Calculated properties

Compound  Space group  Case  Theory  Remark  Result
non-crystalline In–Ga–Zn oxide with [In]:[Ga]:[Zn] = 1:1:4  -  Zn atom (bonded to 4 O; 3.90 Å from the defect) at an O vacancy holding one H (charge +1; as H on metal; the missing O was bonded to 2 Ga and 2 Zn; nearest metals Ga at 1.8 Å, Ga at 1.9 Å, Zn at 2.5 Å, Zn at 2.7 Å and Zn at 3.3 Å)  LAK on r2SCAN geometries  such values missed their lab check; a learned potential made the glass; includes a lasting rearrangement of the glass  ⁶⁷Zn NQCC (C_Q) -10.8 MHz
CF3COOH/m-HfO2(-111) (clean surface)  -  undissociated, 0.76 molecules/nm²  HSE06-D3//r2SCAN+rVV10  not checked against measurements; at best metastable, as a reacted form is lower in r2SCAN+rVV10; a bond of the surface opens  adsorption energy E_ads (negative = exothermic) -2.30 eV
h-La2O3(0001), bare  -  etch step CHF3(g) → CHF2 (on 1 La and 1 O) + F (on 3 La), with the surface's La-O formed (CHF3 breaking its C-F bond), lateral cell size: 1.20 nm²  transition-state theory on HSE06-D3(BJ)//r2SCAN+rVV10  not checked against measurements; a lower path may exist  log10 of the rate of passage through the TS in s⁻¹ per free site from the gas-phase reactant at 1 Torr and 25 °C -34.5; log10 of the rate of passage through the TS in s⁻¹ per free site from the gas-phase reactant at 1 Torr and 250 °C -19.0; log10 of the rate of passage through the TS in s⁻¹ per free site from the gas-phase reactant at 1 Torr and 600 °C -10.5; log10(k/s⁻¹) for barrier crossing from the adsorbed state at 25 °C -28.1; log10(k/s⁻¹) for barrier crossing from the adsorbed state at 250 °C -10.5; log10(k/s⁻¹) for barrier crossing from the adsorbed state at 600 °C -1.1
the gas-phase dissociation La(NEtMe)2(OH)⁺ → La(NEtMe)2⁺ (rearranged) + OH  -  -  ωB97M-V//ωB97X-D3(BJ)  not checked against measurements  dissociation energy D_0 3.30 eV
initially bare MgO(100) surface with O replaced by 2 F (2.8 per nm²)  -  recoil ejection of Mg from the surface, single trajectory, topmost Mg bonded to 4 F atoms of the slab and given 16.22 eV of kinetic energy along the outward normal, 1.41 nm² supercell, T = 0 K  r2SCAN molecular dynamics  -  local moment μ_Mg (within atomic spheres, t = 46.64 fs) 0.23 Bohr magnetons; local moment μ_Mg (within atomic spheres, t = 56.58 fs) 0.22 Bohr magnetons
amorphous InGaZnO4  -  In atom (neighbours O at 2.14, 2.15, 2.16, 2.18, 2.19 and 2.20 Å; nearest metal Zn at 2.95 Å; 3.23 Å from the defect) at an O vacancy with one H 2.7 Å away (charge 0; as H on metal; the missing O was bonded to 1 In, 1 Ga and 1 Zn; the metals nearest to the vacant site are In at 2.0 Å, Zn at 2.1 Å, Zn at 2.3 Å, Zn at 3.1 Å and In at 3.2 Å)  HSE06 on r2SCAN geometries  not checked against measurements; a learned potential made the glass; the structure isn't a minimum in HSE06; it may ionize in a larger cell; this method's Ga and In couplings were 30 to 70% too small in two measured radicals; the isotropic part lacks core polarization; this form is never the stable one in HSE06  isotropic hyperfine parameter a for In-115 100 MHz; ¹¹⁵In A-tensor principal value (smallest by absolute value) 99.0 MHz; middle eigenvalue of the In-115 hyperfine matrix (ordered by magnitude) 99.0 MHz; A_max(¹¹⁵In) (hyperfine principal value of largest magnitude) 102 MHz
RuAl(110) bearing 1.0 Br per nm² on the terrace  -  etch step *AlBr2 + *Br → AlBr3(g) (the Al is an adatom, and takes Br from the terrace), in-plane supercell area: 1.00 nm2  rev-vdW-DF2//r2SCAN+rVV10  not checked against measurements; its electronic state is in doubt; r2SCAN+rVV10's magnetism here may be an artefact; the initial surface has a lower form  reaction energy to the separated products 2.86 eV; ΔE_rxn with the product adsorbed in its lowest-energy form found 0.05 eV
amorphous In-Zn oxide (In:Zn = 1:5)  -  O atom (bonded to 4 Zn; 2.65 Å from the defect) at an O vacancy with one H 3.5 Å away (charge -1; as H on metal; the missing O was bonded to 1 In and 3 Zn; the metals nearest to the vacant site are In at 1.6 Å, Zn at 1.9 Å, Zn at 2.6 Å, Zn at 2.6 Å and Zn at 3.0 Å)  HSE06 on r2SCAN geometries  such values missed their lab check; a learned potential made the glass; metals trap two of the electrons, and in HSE06 such forms are almost never as stable as charge +1; includes a lasting rearrangement of the glass  C_Q(¹⁷O) 2.68 MHz
hydroxylated (001) face of anatase-phase TiO2 bearing 4.7 terminal OH groups per square nanometer  -  N atom (in C6H16N, which has no bond to the surface; bonded to H and 3 C; donating an H bond to O) of reacted NEt3 (turned into C6H16N (with H from the slab, with no bond to the surface)), adsorption density 0.78 nm⁻²  r2SCAN ΔSCF on r2SCAN+rVV10 geometries  the real surface's full reconstruction is left out; other products may be lower  N 1s core ionization energy (relative to the vacuum level of the surface with no adsorbate, calibrated using one experimental peak) 407.21 eV
breaking of the Si-O bond in a cluster model of SiO2, Si(OH)3-OSiH3, by H3PO4 with H3O⁺ participation in the aqueous phase  -  3 more waters included explicitly, 1 mol dm⁻³ etchant with its components already associated, proceeds associatively  ωB97M-V/SMD//B3LYP-D4  this method missed its lab check  reactant-complex free energy at 25 °C, referenced to the free reactants 20.5 kJ mol⁻¹; free energy of TS1 with respect to the isolated reactants at 25 °C (Si–O formation with 2 H transfers) 68.4 kJ mol⁻¹; Gibbs free energy of the first intermediate (adduct) relative to the separated reactants at 25 °C 55.1 kJ mol⁻¹; Gibbs free energy of the second transition state (H transfer) relative to the separated reactants at 25 °C 75.4 kJ mol⁻¹; ΔG(separated reactants → adduct Int2) at 25 °C 68.0 kJ mol⁻¹; Gibbs energy of the third activated complex (breaking of the Si-O bond and transfer of H) minus that of the separated reactants at 25 °C 71.4 kJ mol⁻¹
cubic diamond (C)  -  B–N defect pair (B_C–N_C), charge state -1, Cs symmetry  HSE06 at r2SCAN's lattice  -  average N–C bond length over 2 bonds to the defect N 1.447 angstrom; length of the defect's B-N bond 1.517 angstrom
Ge(100)-(2×1):H with one H per dimer atom  -  etch step (*Ge)Ge(OH)3 + H2O(g) + NH3(g) → *GeH + Ge(OH)4(g) + NH3(g) (H2O breaking the last Ge-Ge back bond, with NH3 as the proton's relay; once the site has reacted with 2 H2O), lateral cell size: 1.28 nm²  transition-state theory on rev-vdW-DF2//r2SCAN+rVV10  r2SCAN+rVV10 missed its lab check on barriers; the products lie above the transition state  log10(k/s⁻¹) for barrier crossing from the adsorbed state at 25 °C -1.0; log10(k/s⁻¹) for barrier crossing from the adsorbed state at 250 °C 5.4; log10(k/s⁻¹) for barrier crossing from the adsorbed state at 600 °C 8.9
C interstitial near the amorphous Al2O3/amorphous InGa3Zn2O8 interface  -  0.8 Å into the amorphous InGa3Zn2O8 from interface 2, bonded to 1 Ga + 2 O at charge +2, bonded to 1 Ga + 1 In + 1 O at charge 0  hybrid DFT (HSE06)  one site in one model  net spin moment, q = 0 0.00 Bohr magnetons; nearest-neighbour distance of the C atom (C–O), q = 0 1.252 angstrom; IAO partial charge on C (charge state 0) -0.12 e
a 5-atom Re cluster on Mo(110)  -  lowest form found, unreacted with the surface  RPBE  the same calculation in r2SCAN+rVV10 missed its lab check  average adatom–adatom binding energy per atom of the cluster, isolated-adatom reference (positive = attractive) 0.28 eV; single-atom removal energy, referenced to an isolated adatom on the surface 0.37 eV; formation energy per atom relative to the bulk metal 0.90 eV; per-atom atomization energy of the supported cluster, to free atoms and the bare surface 6.14 eV; binding energy relative to separate adsorbed clusters of 3 and 2 atoms (positive if bound) 0.88 eV
β-Si3N4(0001) surface terminated with 6.0 NH2 and 6.0 NH per nm²  -  band of the wag of NH2 bonded to Hf and Si (mixed with the twist of NH2 bonded to Hf and Si; the highest in wavenumber of 3 such; one mode per cell) at the reacting site after the step N-H* + HfCl4 → N-HfCl3* + HCl, slab model with a cell area of 1.5 nm²  DFT (PBEsol)  not checked against measurements; the product may have lower forms; rough, from few k-points  IR intensity per cell summed over both in-plane directions 68 km/mol
glassy In2O3  -  reaction In-O + H2 → In-H + H-O of one molecule with one In-O bond, one typical reaction site, bond length 2.11 Å, first shell of the attacked In: 5 O, of the leaving O: 4 In at 99°, 117° and 126° to the bond  r2SCAN+rVV10  this method missed its lab check on reaction energies; a learned potential made the glass; other bonds change too; the search is unsure in glasses with a metal; reducing the cations instead may be far more favourable  reaction free energy (25 °C, 1 bar of each gas) 1.95 eV; reaction free energy (400 °C, 1 bar of each gas) 2.45 eV; reaction free energy (900 °C, 1 bar of each gas) 3.12 eV
amorphous In-Ga-Zn oxide (In:Ga:Zn = 2:1:3)  -  O atom (neighbours Ga at 1.84 Å (which has 4 O), Zn at 1.87 Å (4 O), In at 2.19 Å (6 O); 2.65 Å from the defect) at an O vacancy (charge +2; the missing O was bonded to 2 In and 1 Zn; nearest metals In at 2.3 Å, In at 2.5 Å, Zn at 2.8 Å, Ga at 2.9 Å and Ga at 3.0 Å)  DFT (r2SCAN)  not checked against measurements; a learned potential made the glass; without the cell's charged background, about 0.2 eV higher per unit of positive charge; with the core hole its sign may differ  initial-state O 1s core-level shift (CLS) from the mean O binding energy in the defect-free film 0.20 eV; initial-state O 1s core-level binding energy shift relative to the same atom in the defect-free structure -0.64 eV
Al_Hf defect near the interface between amorphous HfO2 and the amorphous Al2O3 beneath it  -  distance to interface 2 = 5.5 Å, in a-HfO2, O coordination number 6  hybrid DFT (HSE06)  one site in one model; a metastable level; the glass itself may hold the carrier; this method missed its lab check; includes rebonding  Franck–Condon (vertical) transition level from charge 0 to -1, above E_v of a-HfO2 2.43 eV; lattice relaxation energy following the vertical 0 → -1 transition 1.61 eV; mass-weighted atomic displacement on charge capture or emission, ΔQ (0/-1) 8.7 amu^½ Å
RuSi  Pm-3m, no. 221  Y diffusion via vacancies, Ru sublattice, paired with V_Ru, rich limits at the elemental references or the onset of spontaneous vacancy formation, other compounds not considered  DFT (r2SCAN)  this method missed its lab check; may not be converged with the cell's size; an upper bound; diffusion in real samples may be far faster  activation energy of diffusion with equilibrium vacancies, Ru-rich 3.47 eV; activation energy of diffusion with equilibrium vacancies, Si-rich 3.20 eV
H at an interstitial site in amorphous In-Ga-Zn oxide (In:Ga:Zn = 1:3:6 at. ratio)  -  model 3 (154 atoms/cell)  DD-PBE0 + transition-state theory with r2SCAN prefactors  a learned potential made the glass; the activation energy is too high, to judge by measurements  log10 D (cm²/s) at 300 °C, E_F at the CBM, with trapping in charge state -1 -12.1
unpassivated (10-10) face of wurtzite ZnO  -  ordered monolayer of the amine C8H19N (R-NH2 → RNH2*, R = octyl), coverage 2.98 molecules nm⁻², 1 per surface cell  rev-vdW-DF2  this kind of calculation missed its lab check; such tilts were far too large  tail tilt angle θ from the surface normal 60 degrees
Pbcn ZrO2 (111) slab in vacuum (5 cation layers)  -  indexing cell 5.0 Å × 5.6 Å × 5.2 Å, HF uptake of 1 per 48 Å² per side  LDA on r2SCAN+rVV10 geometries  not checked against measurements; the Pbcn crystal isn't quite a minimum; it may have no barrier to the lower form; only metastable  surface energy (mean of both faces, relative to the crystal and free HF at 0 K) 0.5 J m-2
ZB AsGa  -  Pd substituting for Ga (Pd_Ga), charge -1, spin 1, about C3v symmetry, nucleus: Pd with 4 As at 2.44 to 2.46 Å, part of the defect and with the most spin  hybrid DFT (HSE06)  transition-metal guests' couplings missed their lab check; the ground state is unsure; sensitive to the k-mesh; the orbital term is left out, and may be large  ¹⁰⁵Pd isotropic hyperfine coupling constant A_iso 34.3 MHz; dipolar ¹⁰⁵Pd hyperfine coupling constant T (A∥ = A_iso + 2T) 10.5 MHz
reaction HCOOH* → COOH* + H* on Ru(0001) precovered with 1.3 DMPD per nm²  -  1.59 nm² cell, dmpd: 2,4-dimethylpentadienyl  optB88-vdW//rev-vdW-DF2  not checked against measurements  reaction energy E_rxn, non-interacting separate adsorbates -0.59 eV
diamond (space group Fd-3m) doped with 0.781 at.% substitutional arsenic on carbon sites (1.4×10²¹ atoms/cm³)  -  periodic neutral impurities, r2SCAN lattice of the undoped host, spin-orbit coupling neglected  DFT (r2SCAN)  not checked against measurements  dopant-induced shift of the lowest CBM sublevel -0.204 eV; unfolded spectral weight of the lowest component of the split conduction band minimum 50 %; doping-induced shift of the second-lowest level of the split conduction band edge -0.060 eV; CB-edge spectral weight in the 2nd-lowest split level 46 %
P on Mo's site in amorphous MoN  -  mean over sites  PBEsol on r2SCAN geometries  not checked against measurements; a learned potential made the glass; some hops don't start from their lowest state; some hops end in hardly any well; sites were chosen for an easy hop of the host's atom  barrier to jump into a neighbouring Mo vacancy 1.03 eV
gaseous BaH  -  name: barium monohydride  binary-encounter-Bethe (BEB) theory on G0W0 levels//ωB97X-D3(BJ)  not checked against measurements; too low, as an outer core shell is left out  electron-impact total ionization cross section (TICS) at 8 eV 3.21 Å²; electron-impact total ionization cross section (TICS) at 10 eV 5.22 Å²; electron-impact total ionization cross section (TICS) at 12 eV 6.64 Å²; electron-impact total ionization cross section (TICS) at 15 eV 7.95 Å²; electron-impact total ionization cross section (TICS) at 20 eV 8.92 Å²; electron-impact total ionization cross section (TICS) at 30 eV 9.11 Å²
second transition state in the aqueous cleavage of the Si-O bond of Si(OH)F2-OH by HF with H3O⁺  -  3 further explicit waters, etchant at 1 mol/L, its parts already together, associative path; at this point: H transfer  B3LYP-D4/C-PCM  -  modulus of the imaginary frequency ω_i 291 cm⁻¹
C_O defect near the interface between amorphous SiO2 and the amorphous InGaZnO4 beneath it  -  within non-crystalline InGaZnO4, 1.7 Å from interface no. 1  HISS  one site in one model; one charge is only metastable; the glass itself may hold the carrier; the same calculation in HSE06 missed its lab check  defect level (-1/-2) above E_V of a-InGaZnO4 3.94 eV
tetragonal rutile O2Sn  -  vacant O site (Vac_O), total magnetic moment 1 μB for q = +1 and 0 μB for q = 0  HISS  -  mass-weighted structural difference ΔQ = (Σ m_i ΔR_i²)^½ between charge states +1 and 0 3.47 amu^½ Å; peak atomic displacement for the +1/0 charge-state pair 0.17 angstrom
Co(CH2CHCH2)(CO)3 adsorbate on the silicon-terminated (111) face of CoSi2 already covered by 16.1 additional silicon atoms per square nanometer  -  periodic surface cell of 1.49 square nanometres  rev-vdW-DF2  -  Bader charge on the adsorbate (net) -1.17 e; change in work function due to adsorption 0.21 eV; highest harmonic vibrational frequency of the adsorbate 2988 cm⁻¹
4H-CSi  -  Be–Ti defect pair (Be_Si–Ti_Si), 4H polytype, charge 0, spin 1, on the hexagonal site of Si and the quasi-cubic site of Si, about Cs symmetry, nucleus: C with 3 Si at 1.86 to 1.87 Å and 1 Be at 2.05 Å, with the most spin, mean of 2 alike  r2SCAN on HSE06 geometries  -  site spin magnetisation (Voronoi-cell integration) 0.401 electrons